{"formula": "kiddcreekite (Cu6SnWS8)", "xc": "r2SCAN", "hole-polaron mass m_pol [m_0]": 1.2}
{"formula": "CsRb3Na8", "sg": "P3m1, #156", "xc": "r2SCAN", "number of electrons per f.u. not assigned to any atom": 0.51}
{"formula": "CoRhAl2", "sg": "P4/mmm, #123", "xc": "r2SCAN + spin-orbit coupling", "magneto-crystalline anisotropy energy density K_MCA [MJ/m³]": 0.38, "MCA energy [meV per magnetic atom]": 0.12}
{"formula": "PdAuAl", "sg": "P-62m, #189", "case": "recoil-free γ-ray resonance absorption by gold-197", "xc": "r2SCAN", "gold quadrupole splitting Δ [mm/s]": -0.99, "EFG V_zz (Au) [×10²¹ V/m²]": -8.24, "EFG asymmetry (Au)": 0.92}
{"formula": "Sr3Fe2NbO9", "sg": "P-3m1, #164", "xc": "r2SCAN", "paramagnetic Curie temperature θ_p [K]": 234}
{"formula": "ScMgIr2Ga2", "sg": "P-3m1, #164", "case": "recoil-free γ-ray resonance absorption by iridium-193", "xc": "r2SCAN", "iridium quadrupole splitting Δ [mm/s]": 2.90, "EFG V_zz (Ir) [×10²¹ V/m²]": 18.8, "EFG asymmetry (Ir)": 0.00}
{"formula": "SrAg2O4", "sg": "I4_1/a, #88", "case": "p-type carriers", "xc": "HSE06 + spin-orbit coupling", "remark": "The holes are so heavy that they may hop rather than move in bands, which the calculation assumes", "thermopower S with 1e+18 carriers/cm³ at 600 K [uV/K]": 836, "thermopower S with 1e+19 carriers/cm³ at 600 K [uV/K]": 638, "thermopower S with 1e+20 carriers/cm³ at 600 K [uV/K]": 439, "thermopower S with 1e+21 carriers/cm³ at 600 K [uV/K]": 242}
{"formula": "CaMgTe2", "sg": "R-3m, #166", "case": "electrons in the conduction band", "xc": "HSE06 + spin-orbit coupling", "thermopower S with 1e+18 carriers/cm³ at 900 K [uV/K]": -642, "thermopower S with 1e+19 carriers/cm³ at 900 K [uV/K]": -445, "thermopower S with 1e+20 carriers/cm³ at 900 K [uV/K]": -259, "thermopower S with 1e+21 carriers/cm³ at 900 K [uV/K]": -120}
{"formula": "ZnMnCl4", "sg": "P2/m, #10", "xc": "r2SCAN + spin-orbit coupling", "Mn orbital moment for magnetization along the b axis [μB]": 0.004, "μ_orb of Mn (spins ∥ [−0.09 0 1]) [μB]": 0.005}
{"formula": "ZnMoO4", "sg": "C2/c, #15", "case": "p-type carriers", "xc": "HSE06 + spin-orbit coupling", "peak τ-scaled power factor σS²/τ at 300 K [×10¹⁰ W/(m K² s)]": 15, "peak τ-scaled power factor σS²/τ at 600 K [×10¹⁰ W/(m K² s)]": 31, "peak τ-scaled power factor σS²/τ at 900 K [×10¹⁰ W/(m K² s)]": 36}
{"formula": "ordered CdSe0.2S0.8", "sg": "R3m, #160", "case": "p-type carriers", "xc": "r2SCAN + spin-orbit coupling", "(PF/τ)_max (900 K, abs(S) ≥ 100 μV/K) [×10¹⁰ W/(m K² s)]": 17}
{"formula": "SrCa2RhO5", "sg": "Immm, #71", "xc": "r2SCAN + spin-orbit coupling", "magneto-crystalline anisotropy energy density K_MCA [MJ/m³]": 0.19, "MCA energy [meV per magnetic atom]": 0.14}
{"formula": "Ta6VMn5", "sg": "Cmmm, #65", "xc": "r2SCAN", "average spin moment per V atom including induced moments [μB]": 1.31}
{"formula": "NaV(SO4)2", "sg": "C2/m, #12", "case": "temperature: 300 K", "xc": "r2SCAN+U", "median mean free path of heat carriers [nm]": 3.7, "thermal-conductivity-weighted median phonon lifetime [ps]": 1.3}
{"formula": "KCoIrSe3", "sg": "P2_1/m, #11", "xc": "r2SCAN", "remark": "With all its spins parallel, the crystal lies 66 meV per spin above this order in r2SCAN, which is far more than in the model. So its spins don't follow the model, and none of these values can be relied on", "paramagnetic Curie temperature θ_p [K]": -97}
{"formula": "K3ErBi2Te6", "sg": "C2/m, #12", "xc": "r2SCAN+rVV10", "remark": "4f levels left out", "calculated energy gap including spin-orbit interaction [eV]": 1.26, "calculated smallest same-k valence-to-conduction gap with SOC [eV]": 1.45}
{"formula": "Pt2HfGa", "sg": "P6_3/mmc, #194", "xc": "r2SCAN", "EFG V_zz (Pt) [×10²¹ V/m²]": -16.0, "EFG asymmetry (Pt)": 0.00}
{"formula": "C13H10N4", "sg": "Cc, #9", "xc": "r2SCAN+rVV10 shifted to the HSE06 gap", "optical constant n at 589 nm": 3.33}
{"formula": "Si(001) contacted by EuSi2, with Zr segregation", "xc": "r2SCAN", "interfacial energy σ [J/m^2]": 0.78}
{"formula": "YAu2Sn", "sg": "P63/mmc", "xc": "r2SCAN", "EFG V_zz (Au) [×10²¹ V/m²]": -4.94, "EFG asymmetry (Au)": 0.00, "size of the Au NMR quadrupolar coupling C_Q [MHz]": 65.3, "highest Au NQR frequency [MHz]": 32.7}
{"formula": "Ag2W2O7", "sg": "P-1, #2", "case": "neutral W vacancy defect (VW), Wyckoff 2i, x = 0.23, y = 0.25, z = 0.72, tungsten-rich growth", "xc": "r2SCAN", "energy of formation [eV]": 11.44}
{"formula": "SrIrSiO6", "sg": "P312", "xc": "r2SCAN", "size of the Ir NMR quadrupolar coupling C_Q [MHz]": 172, "highest Ir NQR frequency [MHz]": 86.1, "EFG V_zz (Si) [×10²¹ V/m²]": 0.38, "EFG asymmetry (Si)": 0.12}
{"formula": "glassy O63.64Zr18.18Al18.18", "case": "Cr replacing Al (CrAl), site average", "xc": "HSE06", "remark": "this method failed its lab check; a learned potential made the glass", "E(2+/0) - E_VBM [eV]": 1.28, "E_CBM - E(2+/0) [eV]": 3.99}
{"formula": "Ba5SrO6", "sg": "C2/m, #12", "case": "La replacing Ba (LaBa), Wyckoff site 4g, x = 0, y = 0.34, z = 0, growth conditions minimizing the defect's E_form", "xc": "r2SCAN with HSE06 band edges", "remark": "further charges may be stable", "formation energy at the VBM for charge state +1 [eV]": -3.38, "formation energy at the VBM for charge state 0 [eV]": 0.09}
{"formula": "I-42d MgSiAs2(001) on P-4m2 InGaP2(001) [zincblende (100)], fit 3", "xc": "r2SCAN+rVV10", "remark": "not checked against measurements", "valence band lineup (MgSiAs2 measured from InGaP2) [eV]": 0.05, "conduction band lineup (MgSiAs2 measured from InGaP2) [eV]": 0.11}
{"formula": "w-InN", "case": "temperature: 300 K", "xc": "r2SCAN", "median mean free path of heat carriers [nm]": 270, "median group speed of heat-conducting phonon modes [km s⁻¹]": 2.7, "thermal-conductivity-weighted median phonon lifetime [ps]": 75}
{"formula": "Y2Ti2O5S2", "sg": "I4/mmm, #139", "xc": "r2SCAN", "root-mean-square displacement of Y along one axis at 298 K [Å]": 0.068, "root-mean-square displacement of Ti along one axis at 298 K [Å]": 0.063, "root-mean-square displacement of O along one axis at 298 K [Å]": 0.083, "root-mean-square displacement of S along one axis at 298 K [Å]": 0.074}
{"formula": "ScIr2Ga7", "sg": "I4/mmm", "xc": "r2SCAN", "EFG V_zz (Ir) [×10²¹ V/m²]": -7.12, "EFG asymmetry (Ir)": 0.00}
{"formula": "Y3AuSe2", "sg": "Immm, #71", "xc": "r2SCAN+rVV10", "EFG V_zz (Au) [×10²¹ V/m²]": 25.8, "EFG asymmetry (Au)": 0.58, "size of the Au NMR quadrupolar coupling C_Q [MHz]": 342, "highest Au NQR frequency [MHz]": 180}
{"formula": "glassy Al42.86O42.86N14.29", "case": "antisite N on the O site (NO), site average", "xc": "HSE06", "remark": "this method failed its lab check in oxides; a learned potential made the glass", "E(0/-) - E_VBM [eV]": 1.56, "E_CBM - E(0/-) [eV]": 3.01}
{"formula": "double perovskite Sr2AlNbO6", "case": "temperature: 600 K", "xc": "r2SCAN", "4ph percentage of the scattering rate of heat-carrying modes": 27, "percent of lattice heat conduction due to interband phonon tunneling": 23}
{"formula": "Ba8In8O19", "sg": "Cm, #8", "case": "C replacing O (CO), Wyckoff position 4b at (0.28, 0.39, 0.22), most favourable chemical potential limit for the defect", "xc": "r2SCAN with HSE06 band edges", "formation energy at the VBM for charge state +4 [eV]": -0.39, "formation energy at the VBM for charge state +3 [eV]": 0.07}